Compound, Space group, Case, Method, Remark, Largest atomic spin magnetic moment [μ_B]
MnAu8Cu2, -, "(110) film, ≈8-Å-thick layer with the outermost Au substituted by Pd, indices in the ordered crystal's lattice basis", HSE06, doubtful: the result may have an error that comes from the set-up or the analysis, 4.463
tetragonal BaMgRu2O8, I-4, -, TASK, -, 1.097
HP-clinoenstatite magnesium metasilicate, -, "Cr-on-Si substitution (CrSi), site fraction 1/8", r2SCAN, doubtful: two programs disagree under PBEsol, 1.565
scheelite-type SrMoO4, I41/a, "H substituting for O, 6.25% H", PBEsol, "doubtful: differences from other cells or methods may come from unequal k-meshes, smearings or other settings", 0.416